Simulation summary

At the PBEsol level, Co$_{2}$Pt$_{5}$RuSi$_{8}$ (cobalt platinum ruthenium silicide) [Cm] shows a mean distance between the ruthenium site and the 10 closest atoms of 2.587 Å.